Crystal	Symmetry	Case	Theory	Remark	Result
lone Mo adatom on Cu(100) with Mo substituting for one in four surface-layer atoms	-	-	DFT (PBEsol)	the added element's arrangement is assumed	distance to the nearest Cu atom (at the easiest hop's saddle) 2.35 Å; height above the clean surface's outermost atom (at the easiest hop's saddle) 1.27 Å; Bader charge (at the easiest hop's saddle) 0.11 e; magnitude of its Hirshfeld spin moment (at the easiest hop's saddle) 0.00 μB
(111) face of bare gold	-	ordered monolayer of the thiol C4H10S (R-SH → RS* + ½ H2, R = butyl), packing density 4.58 molecules/nm², 1 per supercell	rev-vdW-DF2	not checked against measurements; without the herringbone reconstruction	work function of the uncoated surface 5.44 eV
RbIn₄	#139	r2SCAN lattice parameters and atomic positions	DFT (PBEsol)	-	mean Fermi velocity 8.82 ×10⁵ m/s
gaseous PtI3⁺	-	rearranged, cation of: platinum triiodide	ωB97M-V//ωB97X-D3(BJ)	a ground state's spin is unsure	ground-state spin multiplicity 3
rocksalt-structured AlN with 8.33% of its cation sites taken by Mg and 8.33% by Si	-	relaxed lattice parameters and positions (zero stress), one Al₄₀Mg₄Si₄N₄₈ SQS, no configurational averaging	DFT-LDA	not checked against measurements	lattice constant a 4.017 Å
a-InGaZnO₄ (low density, 5.24 g/cc)	-	Ga atom (neighbours O at 1.81, 1.82 and 1.85 Å; nearest metal Zn at 3.05 Å; 1.92 Å from the defect) at an O vacancy (charge +1; the missing O was bonded to 2 Ga and 2 Zn; nearest metals Ga at 1.7 Å, Ga at 1.9 Å, Zn at 2.5 Å, Zn at 3.3 Å and Zn at 3.7 Å)	LAK on r2SCAN geometries	a learned potential made the glass; this form is never the stable one in HSE06	net s spin on the atom (in its PAW sphere) 0.028 electrons; net p spin on the atom (in its PAW sphere) 0.047 electrons; net d spin on the atom (in its PAW sphere) 0.014 electrons
amorphous HfO2 with 6.7 OH per nm²	-	reaction O-H* + HfCp(NMe2)3 → O-Hf(C5H5)(NMe2)2* + HNMe2 (HfCp(NMe2)3 = (cyclopentadienyl)tris(dimethylamido)hafnium) at a full inhibitor layer of iodoethane (bound by EtI → C2H5* + I*; 1.7 per nm²), less one molecule per cell,, 1.19 nm² cell, gas at 10 Pa	transition-state theory on r2SCAN+rVV10	not checked against measurements; one patch of a glass that a learned potential made; with estimated vibrations	log10 of the net rate per site in s⁻¹, ignoring competing reactions (150 °C) 4.1; log10 of the net rate per site in s⁻¹, ignoring competing reactions (250 °C) 3.5; log10 of the net rate per site in s⁻¹, ignoring competing reactions (350 °C) 1.9
individual Pt atom on a free-standing 1H-TaS₂ membrane with a single-atom Ta vacancy	-	-	r2SCAN+rVV10 on rev-vdW-DF2 geometries	this method missed its lab check; noisy, as this method makes the sheet falsely magnetic	binding energy (at its deepest site, against the free atom, positive if bound) 9.17 eV; energy relative to the free atom (at the transition state for passing through) -8.85 eV; energy relative to an adatom on the pristine sheet (at its deepest site) -5.43 eV; energy relative to an adatom on the pristine sheet (at the transition state for passing through) -5.11 eV
N vacancy close to the GaN(0001)/Al₂O₃ interface	-	interface 1: Ga-polar GaN(0001) against Al₂O₃, site 1.5 Å into GaN with 4 Ga neighbours	hybrid DFT (HSE06)	one site in one model; this method missed its lab check	isotropic Ga-69 hyperfine coupling of the atom with the most spin (charge state -2) 1200.2 MHz
dissociative electron capture by GeH(NH₂)₃ in the gas phase giving GeH(NH₂)₂ + NH₂⁻	-	-	B2GP-PLYP-D3(BJ)//ωB97X-D3(BJ)	not checked against measurements	thermochemical threshold energy at 0 K 3.06 eV
bare TiN(100) surface	-	C atom (bonded to H, O and C, and to Ti of the surface) of intact adsorbed benzaldehyde, coverage = 0.86/nm2	r2SCAN ΔSCF on r2SCAN+rVV10 geometries	its lab check passed, but had no case like this	core-level C 1s binding energy (from the Fermi level, calibrated to one measured line) 285.31 eV
splitting of chemisorbed Al(CH₃)Cl₂ into adsorbed Al(CH₃)Cl and a chlorine adatom on Al-terminated Al₃Ti(110)	-	-	harmonic transition-state theory on rev-vdW-DF2	this method missed its lab check on barriers	log10 of the forward rate constant in s⁻¹ (200 °C) 10.4; log10 of the forward rate constant in s⁻¹ (300 °C) 10.8; log10 of the forward rate constant in s⁻¹ (400 °C) 11.1; log10 of the backward rate constant in s⁻¹ (300 °C, per site at unit coverages) 12.3; log10 of the reaction probability per collision from the gas (300 °C) 0.0
gaseous indium tribromide (InBr3)	-	In atom (bonded to 3 Br), isolated molecule	HSE06 ΔSCF on r2SCAN+rVV10 geometries	its lab check passed, but lacked some of these elements; its calibration, in a metal, may not carry over	core-level In 3d5/2 binding energy (from the vacuum level, calibrated to one measured line) 452.97 eV
(Al, W)-codoped t-Hf₀.₅Zr₀.₅O₂ (P42/nmc) with dopants on 6.25% and 3.12% of cation sites, respectively	-	relaxed lattice parameters and positions (zero stress), one Zr₁₅Hf₁₄Al₂WO₆₄ SQS, no configurational averaging	r2SCAN+rVV10	the tetragonal cell is distorted, and is tetragonal only on average	effective coordination number of W 5.3; mean bond length of W 1.890 Å; effective coordination number of O 3.0; mean bond length of O 2.089 Å
gas-phase reaction Te(NEtMe)2 + H2O → Te(NEtMe)(OH) + HNEtMe	-	-	CCSD(T)//PBE0-D3(BJ)	not checked against measurements; the barrier from the reactants' complex may be much higher	activation enthalpy at 298 K (one step, from separated reactants) 35.8 kJ/mol
(110) face of bare molybdenum	-	ordered monolayer of the phosphonic acid C11H23O3P (R-PO(OH)2 → RPO3H* + ½ H2, R = undec-10-enyl), packing density 4.77 molecules/nm², 1 per supercell	r2SCAN+rVV10 on rev-vdW-DF2 geometries	not checked against measurements	reaction energy per molecule (from the uncoated surface and the gas, negative if favourable) -3.96 eV; work function of the uncoated surface 4.76 eV
additional aluminum atom in the amorphous GeO₂ matrix	-	charge: +1, configurational average over supercells	HSE06 on r2SCAN geometries	not checked against measurements; a learned potential made the glass; a lower path may be missing	barrier to migrate 10 Å from its lowest site 3.90 eV
[BiF₂(H₂O)₅]+ in water	-	distorted pentagonal bipyramidal, singlet	B3LYP-D4/C-PCM with no outer waters	-	shortest bond length from Bi to F 2.136 Å; longest bond length from Bi to F 2.153 Å; shortest bond length from Bi to water 2.484 Å; longest bond length from Bi to water 2.721 Å
gas-phase dissociation nBuNH2 → NH2CH2CH2 + C2H5	-	parent molecule: butylamine	r2SCAN-D4//ωB97X-D3(BJ)	not checked against measurements	bond dissociation energy at 0 K 3.32 eV
amorphous Ga-Zn-O with Ga:Zn = 1:1	-	O atom (bonded to 2 Ga and 1 Zn; 3.62 Å from the defect) at interstitial H (charge -1; as a hydroxyl; nearest metals Ga at 2.5 Å, Ga at 2.5 Å, Zn at 2.5 Å, Zn at 2.6 Å and Zn at 2.8 Å)	DFT (r2SCAN)	such values missed their lab check; a learned potential made the glass; metals trap two of the electrons, and in HSE06 such forms are almost never as stable as charge +1	quadrupole coupling C_Q of ¹⁷O 5.71 MHz; field-gradient asymmetry η 0.24
dissociation of adsorbed NO into adsorbed N and O on Ni(111)	-	-	optB88-vdW//rev-vdW-DF2	the same calculation in rev-vdW-DF2 missed its lab check	activation barrier from the adsorbed reactant 1.30 eV
rutile SnO₂	#136	Sn-site Al paired with O-site F, charge 0, atom: Al with 5 O at 1.83 to 1.93 Å and 1 F at 2.25 Å, part of the defect	r2SCAN ΔSCF	such values missed their lab check, which had only other elements	core-level Al 2p binding-energy shift (relative to Al on Sn's site at charge -1) 0.47 eV; initial-state part of the Al 2p shift (relative to Al on Sn's site at charge -1) 0.42 eV; final-state (screening) part of the Al 2p shift (relative to Al on Sn's site at charge -1) 0.05 eV
F on O's site in amorphous In-Ga-Zn oxide (In:Ga:Zn = 2:1:3)	-	at an O site originally bonded to Ga at 1.84 Å, Zn at 2.00 Å, Ga at 2.15 Å, In at 2.18 Å	hybrid DFT (HSE06)	a learned potential made the glass; not checked against measurements; one site in one model	reaction energy of filling the O vacancy (negative if favourable) (from ½F2, charge 0 when empty and +1 when filled, Fermi level at the conduction band minimum) -4.35 eV; reaction energy of filling the O vacancy (negative if favourable) (from ½F2, charge +2 when empty and +1 when filled, Fermi level at the conduction band minimum) -4.14 eV
wurtzite GaN with Sc on 41.7% of the cation sites	-	(0001) film at +2% biaxial strain, one quasi-random Ga28Sc20N48 cell	DFT (PBEsol)	not checked against measurements	lattice constant a 3.398 Å; lattice constant c 5.031 Å